DFT results

Calculations on In replacing Cu at the (211) twin in θ CuAl₂ (solute on the roomiest Cu site, 0.74 nm² of boundary per solute atom) with DFT (r2SCAN) (remark: not checked against measurements; the solute has traded sites with a host atom; the solute relaxes over 1 Å off that site) yield a segregation energy from a substitutional site in bulk CuAl2 (negative if bound) of -0.57 eV. With DFT (r2SCAN), we obtain for W substituting for Cu at the coincidence interface of Al-terminated θ-CuAl₂(001) with Ta-terminated WC-type TaN(0001) (solute replacing the most compressed Cu atom, one per 1.08 nm², 3:15 surface-cell coincidence, 15° rotation, strain on TaN 0.1% and -3.7%) (remark: not checked against measurements; an idealized interface, with no sites tried inside the TaN) a segregation energy from a substitutional site in bulk CuAl2 (negative if bound) of -0.16 eV. Calculations on molybdenum substituting for copper at the coincidence interface between Al-terminated θ-CuAl₂(001) and O-terminated α-quartz SiO₂(0001) (one impurity atom per 1.08 nm², near-coincidence match of 3:5 surface cells, in-plane rotation 15°, misfit accommodated by straining SiO₂ 3.5% and -0.4%) with DFT (r2SCAN) (remark: not checked against measurements; an idealized interface, with no sites tried inside the SiO2; the partner has distorted) yield a segregation energy from a substitutional site in bulk CuAl2 (negative if bound) (most stable site) of -1.22 eV. With RPBE, we obtain for Mg_Al at the Al-terminated θ-CuAl₂(001)/TiN(001) coincidence interface (one impurity atom per 0.72 nm², near-coincidence match of 1:4 surface cells, in-plane rotation 0°, misfit accommodated by straining TiN 0.3% and 0.3%) (remark: not checked against measurements; an idealized interface, with no sites tried inside the TiN) a segregation energy from a substitutional site in bulk CuAl2 (negative if bound) (most stable site) of -0.08 eV. Calculations on substitutional Mg at the Cu site of the coincident-site heterointerface between Al-terminated θ-phase CuAl₂(001) and a two-layer graphene stack (1 solute per 1.08 nm², 3:20 surface-cell coincidence, twist 15°, graphene strain 3.5% and -0.4%) with r²SCAN+rVV10 (remark: not checked against measurements; an idealized interface, with no sites tried inside the graphene; the solute relaxes over 1 Å off that site) yield a segregation energy from a substitutional site in bulk CuAl2 (negative if bound) (most stable site) of -0.34 eV.